DFT results

Within DD-r2SCANH, SrPbTi2O6 (C2/m) is found to have a calculated largest energy gap near the Fermi level of 4.668 eV and a calculated electronic gap between occupied and empty levels of 4.668 eV. Experimentally, Pb0.5Sr0.5TiO3 (alloy) has an optical gap of 3.55 eV (film). Within LDA, a neutral Te vacancy defect (Vac_Te) in a sheet of ZrSeTe (supercell of 48 atoms) is found to have a work function φ of 5.07 eV. Within HSE06, the (010) surface of TiNiCu2 (P21/m) (5.6 Å film) is found to have a calculated electronic band gap of 0.00 eV. Within PBEsol, a (100)-oriented La4Cu2O surface (I4/mmm) (film thickness 4.9 Å) is found to have a work function φ of 2.55 eV. Within HISS, Cu2GeS3 (Cmc21) is found to have an effective mass of electrons of 0.25 mₑ. Within BEEF-vdW, a P dopant on a Se site (P_Se) in 2H-NbSe2 (P63/mmc) (1 out of 36) (remark: doubtful: it includes the strain energy of another functional's geometry) is found to have a substitutional energy of 0.73 eV. Within PET-OMat-S (machine-learned potential), neutral antisite Cu on the Ti sublattice (Cu_Ti) (14-fold site) in Ti2Ni2Cu2InAl (P-4m2) (32-atom supercell, referenced to the pure elements) is found to have an energy of formation of 1.34 eV. Within PBEsol, SiGeC2 (Pmn21) is found to have a vL (polycrystal) of 9.065 km/s, a polycrystalline shear wave velocity of 5.461 km/s and a Debye characteristic temperature from elastic data of 793.7 K.